With r²SCAN + spin-orbit coupling + Boltzmann transport with a constant relaxation time, we obtain for Nb₂InC MAX phase (r2SCAN structure) (remark: the same calculation in r2SCAN missed its lab check on Hall coefficients for a constant mean free path) a low-field Hall coefficient R0 for H ∥ a at T = 295 K of -4.00 ×10⁻¹⁰ m³/C, a low-field ordinary RH (295 K, H ∥ c) of 0.182 ×10⁻¹⁰ m³/C and an ordinary ⟨RH⟩ (295 K, B → 0, orientation average) of -2.60 ×10⁻¹⁰ m³/C.